Relaxed structures from a DFT study of N on As's site at the Ga core of the 90° Shockley partial in GaAs (F-43m)

They can include metastable forms and reference structures, such as a clean host or a free molecule. Learned potentials proposed many of the starting structures, and made any amorphous part.

The defect in the dipole's cell (As287Ga288N, charge -2), relaxed in r2SCAN:
576
Lattice="19.6274 -19.6999 0.0151 21.968 19.6999 -0.0305 0 0 16.0337" pbc="T T T"
As 15.682 -13.542 0.026
Ga 18.002 -12.72 0.022
As 10.983 -10.255 0.03
As 17.97 -10.256 0.015
Ga 13.315 -9.418 0.007
Ga 20.289 -9.443 0.008
As 20.321 -6.982 0.006
Ga 29.464 -6.251 0.002
Ga 22.639 -6.162 0
Ga 8.592 -6.09 0.015
Ga 15.702 -6.14 0.004
As 15.827 -3.683 -0.003
As 22.756 -3.701 -0.005
As 36.185 -3.732 0.029
As 8.497 -3.625 0.003
Ga 3.816 -2.859 0.02
Ga 18.187 -2.869 -0.001
As 18.522 -0.423 -0.004
As 38.162 -0.428 0.01
Ga 1.129 0.411 0.03
Ga 7.901 0.418 0.031
As 35.438 2.811 0.025
As 21.135 2.868 -0.008
Ga 23.472 3.702 -0.013
Ga 37.744 3.692 0.014
Ga 16.614 3.755 -0.011
As 30.606 6.1 0.024
As 16.703 6.191 -0.001
As 23.583 6.16 -0.007
Ga 32.948 6.947 0.017
Ga 18.998 6.999 -0.007
Ga 25.918 6.973 -0.003
As 19.018 9.447 -0.002
As 25.95 9.438 -0.002
Ga 14.426 10.229 0.016
Ga 21.318 10.271 -0.007
Ga 28.277 10.265 0.01
As 21.279 12.724 -0.006
As 28.25 12.733 -0.002
Ga 16.662 13.526 0.004
Ga 23.583 13.548 -0.008
As 23.481 16.001 -0.012
Ga 18.82 16.818 0.001
Ga 31.741 -3.001 0.104
As 3.469 -0.41 0.079
Ga 35.801 0.331 0.086
Ga 30.6 3.606 0.064
As 14.391 12.664 0.05
Ga 13.873 0.621 0.263
As 32.202 -0.683 0.42
Ga 11.624 0.614 1.279
As 12.232 -3.556 1.846
Ga 12.174 -6.04 1.943
As 28.741 -0.482 1.939
Ga 24.318 0.418 1.93
As 10.96 2.933 1.903
Ga 6.507 3.745 1.918
Ga 8.713 7.02 1.944
As 17.009 -16.823 2.029
Ga 19.317 -15.998 2.016
As 19.186 -13.542 2.018
As 26.062 -13.518 1.983
Ga 14.476 -12.753 2.033
Ga 21.491 -12.73 2.009
As 14.47 -10.265 2.019
As 21.446 -10.274 2.006
As 28.311 -10.252 1.984
Ga 23.754 -9.47 1.992
Ga 30.62 -9.49 1.995
Ga 9.817 -9.381 2.032
Ga 16.804 -9.437 2.023
As 30.61 -7.069 1.993
As 16.839 -6.966 2.024
As 23.767 -7.011 1.996
As 9.824 -6.883 2.016
Ga 19.176 -6.156 2.013
Ga 26.065 -6.184 1.992
As 5.03 -3.662 2.034
As 19.3 -3.695 2.017
As 26.149 -3.73 1.99
Ga 21.639 -2.866 2
Ga 28.454 -2.937 1.982
Ga 14.675 -2.804 1.977
Ga 35.091 -2.827 2.042
As 21.957 -0.415 1.986
Ga 17.486 0.415 2.026
Ga 39.299 0.415 1.999
As 4.257 2.868 2.002
As 17.696 2.873 1.995
As 24.632 2.868 1.982
Ga 34.19 3.537 2.045
Ga 20.005 3.701 1.995
Ga 27.016 3.658 1.986
Ga 13.201 3.825 1.968
As 27.091 6.134 1.995
As 34.111 6.057 2.015
As 13.268 6.244 1.997
As 20.123 6.158 1.997
Ga 29.444 6.939 2.034
Ga 15.571 6.998 2.003
Ga 22.435 6.989 1.997
As 15.579 9.432 2.014
As 22.471 9.447 1.999
As 29.464 9.433 2.014
Ga 17.866 10.262 2.002
Ga 24.787 10.274 2.001
As 17.825 12.708 2.002
As 24.762 12.736 2.001
Ga 20.113 13.537 1.999
Ga 27.079 13.576 2.006
As 20.006 15.984 1.993
Ga 22.286 16.819 1.99
As 21.99 19.277 1.993
Ga 32.884 -6.224 2.083
As 32.854 -3.8 2.129
Ga 7.349 -2.778 2.062
As 15.197 -0.393 2.055
As 34.638 -0.44 2.073
Ga 4.663 0.422 2.07
As 31.731 2.733 2.094
As 7.045 -0.324 2.186
Ga 31.053 0.327 2.268
As 11.741 -0.356 3.617
Ga 11.184 -2.745 3.911
Ga 27.636 0.388 3.902
Ga 35.959 0.384 3.904
Ga 9.852 3.806 3.934
As 9.852 6.237 3.941
As 20.461 -16.827 4.037
Ga 22.75 -15.999 4.034
As 22.632 -13.55 4.021
As 15.704 -13.536 4.031
Ga 18.022 -12.72 4.026
Ga 24.924 -12.737 4.01
As 10.979 -10.255 4.033
As 17.984 -10.26 4.02
As 24.877 -10.291 4.007
Ga 27.167 -9.475 3.994
Ga 13.304 -9.386 4.011
Ga 20.303 -9.448 4.015
As 20.329 -6.991 4.012
As 27.16 -7.044 3.996
As 13.319 -6.893 3.985
Ga 29.468 -6.317 3.992
Ga 22.646 -6.178 4.005
Ga 15.676 -6.106 4.023
Ga 8.67 -5.992 4.032
As 29.47 -3.907 3.972
As 22.755 -3.717 4
As 36.24 -3.736 4.013
As 15.768 -3.638 4.03
As 8.696 -3.484 4.036
Ga 3.788 -2.874 4.029
Ga 25.066 -2.882 3.991
Ga 18.151 -2.847 4.015
As 3.463 -0.419 4.026
As 25.329 -0.429 3.975
As 38.285 -0.423 4.04
Ga 1.145 0.416 4.015
Ga 14.037 0.4 4.042
Ga 20.849 0.42 4.017
As 28.153 2.817 4.01
As 35.481 2.837 4.039
As 14.272 2.874 3.958
As 21.135 2.873 4
As 7.57 3.005 3.999
Ga 16.568 3.689 3.999
Ga 23.477 3.701 3.988
Ga 37.789 3.704 4.009
As 16.676 6.144 4.005
As 23.592 6.164 3.996
Ga 32.947 6.944 4.013
Ga 12.14 7.028 3.999
Ga 18.976 6.971 4.001
Ga 25.928 6.986 3.995
As 19.007 9.424 4.001
As 12.133 9.453 4.001
As 25.969 9.458 4
Ga 14.438 10.228 4.021
Ga 21.307 10.257 4.004
Ga 28.301 10.304 4.009
As 14.42 12.656 4.042
As 21.271 12.711 4.004
As 28.305 12.79 4.004
Ga 16.689 13.523 4.013
Ga 23.572 13.537 4.003
As 23.46 15.991 4
Ga 18.874 16.822 4.01
Ga 31.697 -3.032 4.149
As 18.5 -0.402 4.074
Ga 30.596 3.575 4.089
As 30.605 6.079 4.058
Ga 8.073 0.618 4.281
As 31.221 -0.63 4.633
Ga 10.305 0.601 5.324
As 28.903 -0.606 5.734
As 34.889 -0.449 5.928
As 10.931 2.923 5.915
As 19.187 -13.54 6.04
As 26.061 -13.514 6.036
Ga 14.518 -12.703 6.028
Ga 21.493 -12.729 6.035
As 21.446 -10.273 6.026
As 28.316 -10.258 5.998
As 14.488 -10.231 6.013
Ga 23.754 -9.471 6.024
Ga 30.615 -9.469 6.02
Ga 9.816 -9.384 6.036
Ga 16.819 -9.425 6.02
As 16.851 -6.963 6.012
As 23.767 -7.014 6.015
As 30.611 -7.042 6.019
As 9.821 -6.887 6.039
Ga 19.185 -6.155 6.012
Ga 26.066 -6.196 6.001
Ga 12.171 -6.048 6.01
As 5.004 -3.692 6.028
As 19.306 -3.698 6.006
As 26.14 -3.75 5.997
As 12.222 -3.561 6.005
Ga 28.444 -3.001 5.954
Ga 21.642 -2.872 6.001
Ga 35.103 -2.913 6.009
Ga 7.308 -2.799 6.026
As 21.959 -0.421 6.011
Ga 24.276 0.435 5.987
Ga 39.377 0.43 6.024
As 4.252 2.874 6.037
As 17.667 2.87 6.019
As 24.614 2.881 5.998
Ga 13.218 3.72 5.974
Ga 19.992 3.69 6.005
Ga 26.983 3.694 5.984
Ga 34.272 3.687 6.033
As 13.255 6.168 5.988
As 20.114 6.151 6.006
As 27.079 6.159 6.005
As 34.163 6.156 6.02
Ga 8.721 7.004 5.967
Ga 15.55 6.972 6.008
Ga 22.43 6.977 6.001
Ga 29.43 6.965 6.031
As 15.572 9.414 6.021
As 22.466 9.436 6.007
As 29.458 9.449 6.019
Ga 17.867 10.238 6.007
Ga 24.783 10.259 6.005
As 17.838 12.682 6.006
As 24.752 12.719 6.006
Ga 20.122 13.531 6.015
Ga 27.066 13.554 6.003
As 20.025 15.982 6.015
Ga 22.306 16.825 6.018
As 22.071 19.29 6.033
As 17.013 -16.819 6.059
Ga 19.325 -15.996 6.064
Ga 32.908 -6.262 6.063
As 32.881 -3.833 6.109
Ga 14.63 -2.775 6.058
As 6.759 -0.389 6.092
Ga 4.479 0.412 6.07
Ga 17.3 0.424 6.072
As 31.938 2.809 6.111
Ga 6.513 3.749 6.081
As 14.904 -0.323 6.2
Ga 32.627 0.417 6.338
As 10.189 -0.391 7.63
Ga 27.876 0.407 7.841
Ga 10.813 -2.77 7.915
As 25.476 -0.419 7.921
Ga 35.942 0.376 7.933
Ga 9.863 3.763 7.939
As 15.689 -13.532 8.04
As 22.648 -13.544 8.047
Ga 18.01 -12.713 8.04
As 17.973 -10.251 8.03
As 24.9 -10.282 8.035
As 10.981 -10.246 8.043
Ga 13.315 -9.413 8.021
Ga 20.293 -9.439 8.026
Ga 27.186 -9.435 8
As 20.324 -6.979 8.021
As 27.204 -6.989 8.006
As 13.351 -6.937 7.995
Ga 22.643 -6.159 8.012
Ga 29.511 -6.196 8.017
Ga 8.589 -6.093 8.048
Ga 15.699 -6.137 8.019
As 36.23 -3.783 8.008
As 15.821 -3.679 8.013
As 22.759 -3.699 8.007
As 29.566 -3.741 7.999
Ga 18.18 -2.867 8.015
Ga 25.079 -2.862 7.99
As 18.508 -0.421 8.019
As 38.252 -0.432 8.009
Ga 20.833 0.42 7.999
As 35.461 2.824 8.036
As 21.13 2.871 8.009
As 28.189 2.851 7.961
As 14.308 3.012 8.034
Ga 23.468 3.706 8.002
Ga 37.772 3.705 8.027
Ga 16.601 3.757 8.025
As 30.607 6.101 8.03
As 9.839 6.201 7.969
As 16.699 6.191 8.018
As 23.58 6.163 8.01
Ga 12.131 6.983 7.988
Ga 18.996 6.998 8.014
Ga 25.915 6.974 8.013
Ga 32.945 6.959 8.019
As 12.133 9.413 7.994
As 19.017 9.445 8.019
As 25.948 9.439 8.015
Ga 14.429 10.213 8.027
Ga 21.318 10.266 8.015
Ga 28.275 10.265 8.025
As 21.284 12.718 8.02
As 28.247 12.733 8.016
Ga 16.688 13.479 8.007
Ga 23.587 13.544 8.017
As 23.488 15.997 8.022
Ga 18.855 16.802 8.014
As 20.51 -16.819 8.081
Ga 22.817 -15.994 8.092
Ga 24.945 -12.743 8.061
As 8.496 -3.629 8.06
Ga 3.823 -2.861 8.055
As 3.49 -0.41 8.13
Ga 1.166 0.42 8.097
Ga 7.906 0.414 8.076
As 7.628 2.883 8.123
Ga 30.608 3.607 8.06
As 14.405 12.648 8.058
Ga 31.884 -3.011 8.171
Ga 13.855 0.627 8.293
As 32.449 -0.622 8.642
Ga 11.605 0.622 9.32
As 34.699 -0.603 9.799
As 12.236 -3.557 9.876
As 28.757 -0.467 9.909
Ga 24.317 0.423 9.94
As 19.179 -13.536 10.043
Ga 14.474 -12.749 10.043
Ga 21.485 -12.721 10.043
As 14.467 -10.262 10.033
As 21.444 -10.265 10.027
As 28.306 -10.253 10
Ga 30.615 -9.507 10.009
Ga 16.801 -9.436 10.036
Ga 23.747 -9.442 10.02
As 30.604 -7.083 10.009
As 16.838 -6.966 10.037
As 23.77 -6.989 10.014
As 9.829 -6.889 10.039
Ga 19.175 -6.155 10.026
Ga 26.073 -6.171 10.005
Ga 12.177 -6.042 9.967
As 19.298 -3.694 10.028
As 26.161 -3.716 9.994
Ga 35.104 -3.02 10.026
Ga 21.636 -2.863 10.008
Ga 28.469 -2.925 9.995
Ga 14.676 -2.805 9.998
As 21.957 -0.413 9.996
Ga 39.275 0.421 10.036
As 10.872 2.917 9.97
As 17.699 2.873 10.019
As 24.634 2.871 9.994
Ga 34.16 3.563 10.03
Ga 20.008 3.702 10.017
Ga 27.017 3.659 9.999
Ga 13.136 3.81 10.027
As 27.091 6.135 10.009
As 34.104 6.072 10.018
As 13.252 6.226 10.015
As 20.123 6.16 10.018
Ga 29.442 6.944 10.041
Ga 8.697 7.022 9.966
Ga 15.56 6.982 10.024
Ga 22.437 6.99 10.017
As 15.571 9.416 10.031
As 22.475 9.449 10.021
As 29.464 9.436 10.027
Ga 17.861 10.248 10.026
Ga 24.793 10.278 10.02
As 17.822 12.695 10.03
As 24.772 12.742 10.024
Ga 20.11 13.526 10.023
Ga 27.093 13.59 10.026
As 20 15.977 10.024
Ga 22.281 16.814 10.019
As 21.966 19.27 10.029
As 16.996 -16.82 10.055
Ga 19.3 -15.991 10.054
As 26.09 -13.602 10.065
Ga 9.819 -9.384 10.05
Ga 32.892 -6.303 10.104
As 5.05 -3.641 10.066
Ga 7.366 -2.725 10.129
As 15.176 -0.391 10.085
Ga 4.66 0.429 10.117
Ga 17.472 0.415 10.05
As 31.707 2.764 10.115
As 4.362 2.881 10.109
As 32.856 -3.881 10.196
As 7.053 -0.24 10.258
Ga 31.03 0.369 10.346
Ga 6.698 3.624 10.344
As 11.698 -0.344 11.654
Ga 11.187 -2.739 11.938
Ga 27.658 0.38 11.913
As 22.634 -13.554 12.039
As 15.677 -13.548 12.046
Ga 18 -12.726 12.043
Ga 24.93 -12.725 12.022
As 10.982 -10.259 12.048
As 17.971 -10.264 12.036
As 24.867 -10.282 12.023
Ga 27.158 -9.475 12.009
Ga 13.305 -9.389 12.029
Ga 20.29 -9.446 12.03
As 20.323 -6.988 12.025
As 27.153 -7.044 12.01
As 13.323 -6.897 12.004
Ga 29.463 -6.328 12.01
Ga 22.638 -6.163 12.017
Ga 15.68 -6.109 12.04
As 29.452 -3.917 11.986
As 22.751 -3.706 12.008
As 15.774 -3.642 12.046
Ga 18.156 -2.85 12.031
Ga 25.064 -2.877 11.995
As 3.433 -0.429 12.049
As 25.341 -0.425 11.977
As 38.071 -0.432 11.976
Ga 1.114 0.409 12.045
Ga 20.858 0.418 12.033
Ga 35.676 0.396 11.994
As 28.15 2.817 12.025
As 14.264 2.872 11.983
As 21.146 2.871 12.015
As 35.417 2.851 12.028
N 7.634 3.052 12.038
Ga 9.548 3.717 11.967
Ga 16.564 3.687 12.018
Ga 23.486 3.699 12.006
Ga 37.755 3.689 12.018
As 16.674 6.142 12.025
As 9.79 6.17 11.951
As 23.597 6.163 12.014
Ga 32.944 6.942 12.031
Ga 12.097 6.967 12.013
Ga 18.975 6.97 12.021
Ga 25.932 6.984 12.013
As 12.104 9.404 12.015
As 19.004 9.424 12.027
As 25.973 9.457 12.018
Ga 14.417 10.18 12.041
Ga 21.305 10.255 12.024
Ga 28.305 10.303 12.027
As 21.267 12.709 12.028
As 28.311 12.791 12.023
Ga 16.667 13.497 12.04
Ga 23.57 13.534 12.023
As 23.453 15.985 12.023
Ga 18.83 16.814 12.021
As 20.444 -16.833 12.058
Ga 22.731 -16.011 12.057
Ga 8.675 -6.001 12.051
As 36.204 -3.752 12.072
As 8.715 -3.49 12.06
Ga 3.779 -2.874 12.051
As 18.507 -0.406 12.088
Ga 14.008 0.401 12.073
Ga 30.574 3.613 12.113
As 30.596 6.102 12.07
As 14.406 12.608 12.075
Ga 31.674 -3.045 12.187
Ga 8.042 1.008 12.262
As 31.148 -0.642 12.607
Ga 10.275 0.705 13.322
Ga 6.685 3.641 13.718
As 28.87 -0.636 13.768
As 10.883 3.006 13.899
As 26.084 -13.595 13.985
As 19.165 -13.549 14.049
Ga 21.473 -12.733 14.036
As 21.43 -10.276 14.037
As 28.305 -10.262 14.011
As 14.485 -10.237 14.031
Ga 23.734 -9.459 14.026
Ga 30.606 -9.486 14.032
Ga 16.815 -9.428 14.039
As 30.592 -7.064 14.036
As 16.852 -6.966 14.03
As 23.749 -7.007 14.025
Ga 19.185 -6.156 14.03
Ga 26.051 -6.206 14.017
Ga 12.176 -6.051 14.028
As 26.109 -3.76 14.007
As 5.022 -3.669 14.038
As 19.311 -3.7 14.023
As 12.231 -3.563 14.021
Ga 28.411 -3.034 13.975
Ga 21.648 -2.87 14.019
Ga 7.32 -2.736 14.003
As 21.975 -0.422 14.026
As 34.717 -0.445 14.04
As 6.783 -0.301 14.027
Ga 24.298 0.428 14.005
Ga 39.214 0.406 14.014
As 4.346 2.875 13.976
As 17.683 2.867 14.025
As 24.619 2.876 14.017
Ga 20.005 3.689 14.018
Ga 26.986 3.687 14.009
Ga 13.196 3.751 13.969
As 34.155 6.148 14.038
As 13.255 6.186 14.006
As 20.12 6.15 14.022
As 27.082 6.154 14.024
Ga 8.704 7.008 13.967
Ga 15.554 6.977 14.028
Ga 22.436 6.978 14.018
As 15.569 9.414 14.046
As 22.472 9.439 14.023
As 29.459 9.45 14.038
Ga 17.859 10.249 14.03
Ga 24.79 10.264 14.022
As 17.82 12.696 14.041
As 24.762 12.727 14.022
Ga 20.104 13.54 14.028
Ga 27.079 13.57 14.02
As 19.993 15.994 14.03
Ga 22.277 16.826 14.025
As 21.958 19.283 14.016
As 16.962 -16.83 14.062
Ga 19.275 -16.008 14.058
Ga 14.508 -12.71 14.052
Ga 9.821 -9.393 14.055
As 9.829 -6.897 14.053
Ga 32.886 -6.281 14.082
As 32.833 -3.864 14.137
Ga 35.033 -2.898 14.063
Ga 14.639 -2.781 14.074
Ga 4.479 0.411 14.068
Ga 17.31 0.42 14.084
As 31.892 2.843 14.118
Ga 34.234 3.677 14.071
Ga 29.429 6.967 14.058
As 14.915 -0.33 14.211
Ga 32.391 0.432 14.367
As 10.182 -0.366 15.609
Ga 10.811 -2.753 15.914
Ga 27.891 0.394 15.889
As 7.634 2.886 15.913
As 20.491 -16.827 16.037
Ga 22.8 -16.007 16.011
As 22.637 -13.557 16.033
Ga 24.932 -12.757 15.996
As 24.882 -10.301 16.011
Ga 27.166 -9.464 16.015
As 27.166 -7.029 16.022
As 13.353 -6.942 16.013
As 29.478 -3.826 16.012
Ga 25.077 -2.868 16.016
As 25.486 -0.426 15.95
Ga 20.846 0.417 16.014
As 28.188 2.843 15.989
As 14.324 3.007 16.007
Ga 9.867 3.785 15.962
As 9.838 6.218 15.974
Ga 12.134 6.995 16.01
As 12.132 9.422 16.013
